First-principles data

HSE predicts that trigonal NaLi$_{2}$ScP$_{2}$ (space group P$\bar{3}$m1) has a largest normal-mode wavenumber at the simulation cell's Brillouin-zone center of 498.6 cm⁻¹.

GGA-PBEsol predicts that triclinic NbNi$_{4}$Ga (space group P$\bar{1}$) has a largest normal-mode wavenumber at the simulation cell's Brillouin-zone center of 305.9 cm⁻¹.